Calculated properties

NiLuGe2 (space group Immm), (105) surface plane
functional: RPBE
remark: on (105), S next to Lu, H to Ge and Lu
barrier to splitting adsorbed H2S in RPBE: 0.25 eV
transition-state energy for splitting H2S in RPBE: -0.134 eV
energy of H2S's fragments side by side in RPBE: -0.57 eV

Ni6Si2B (space group P-62m), (11-21) surface plane
functional: RPBE
remark: on the NiB side of (11−21), nearest to Ni
barrier to splitting adsorbed H2S in RPBE: 0.07 eV
transition-state energy for splitting H2S in RPBE: -0.427 eV